Simulation summary

dissociative electron attachment to gas-phase CoCl2(OH2) producing CoCl2⁻ and H2O
functional: r²SCAN-D4//ωB97X-D3(BJ)
remark: not checked against measurements
thermochemical threshold at 0 K: -1.85 eV

the gas-phase ion-pair formation e⁻ + Hdmamp → CH3C(CH2)(CH3)OH⁺ (rearranged) + NMe2⁻ + e⁻, parent molecule: 1-dimethylamino-2-methyl-2-propanol
functional: r²SCAN-D4//ωB97X-D3(BJ)
remark: not checked against measurements
thermochemical threshold at 0 K: 8.44 eV